* surface reaction MoO2Br2_ads → MoO2Br_ads + Br_ads on Mo(110) with 10.7 × 10¹⁴ cm⁻² of preadsorbed Si, A = 1.12 nm²: harmonic transition-state theory on r2SCAN+rVV10//rev-vdW-DF2 (remark: the same calculation in rev-vdW-DF2 missed its lab check on clean surfaces' barriers; no saddle, as the path falls straight to the products; may be too fast, as any rise to the separated fragments isn't counted) reactive sticking coefficient at 300 °C (log10) 0.0